crystal  system  theory  remark  energy barrier to polarisation reversal, ΔE_b [meV per formula unit]
Ti-alloyed polar Pca2₁ HfO₂ with Ti on 12.5% of cation sites  (111) film at +2% biaxial strain, one quasi-random Hf28Ti4O64 cell, uniform polarization reversal through the tetragonal structure  HSE06 on r2SCAN+rVV10 geometries  not checked against measurements; the tetragonal structure is distorted  52.9
polar orthorhombic (Pca21) HfO₂ with Sc on 3.12% of the cation sites and H on 1.56% of the anion sites  stress-free, one quasi-random Hf31ScO63H cell, uniform polarization reversal with the polar and spacer layers swapping roles  r2SCAN+rVV10  not checked against measurements; another path to the same state is lower  97.2